β-gallium oxide, complex formed by substitutional N on the O site and substitutional N on the O site (NO–NO), charge +2, on the O site with 3 Ga at 1.84 to 1.94 Å, atom: Ga with 3 O at 1.81 to 1.84 Å and 1 N at 1.99 Å, 2.0 Å from the defect | PBEsol ΔSCF on r2SCAN geometries (remark: such values missed their lab check, which had only other elements) | Ga 2p BE shift referenced to the same crystallographic site in the pristine host 0.71 eV | Ga 2p core-level binding energy shift relative to the average over Ga sites in the perfect crystal 0.78 eV
Rh on W's site in free-standing monolayer 2H-WS2 | dielectric-dependent range-separated hybrid r2SCAN | preferred charge state when the Fermi level lies at the middle of the band gap 0.00 e | highest stable charge state 1 e | lowest thermodynamically stable charge state -1 e
the gas-phase protolysis Ir(MeCp)(cod) + HCOOH → Ir(HCOO)(cod) + MeCpH, MeCpH: 1-methylcyclopentadiene, cod: 1,5-cyclooctadiene | ωB97M-V//ωB97X-D3(BJ) | Eckart transmission coefficient for the highest-energy transition state at 100 °C 4 | Eckart transmission coefficient for the highest-energy transition state at 200 °C 2.4 | Eckart transmission coefficient for the highest-energy transition state at 300 °C 1.8 | Eckart transmission coefficient for the highest-energy transition state at 400 °C 1.5
N occupying the oxygen site in underdense a-InGaZnO₄ (ρ = 5.24 g cm⁻³), avg. over sites | HISS (remark: a learned potential made the glass; not checked against measurements, and a related check on crystals missed; a single hole may be bound too weakly) | effective correlation energy U_eff 0.85 eV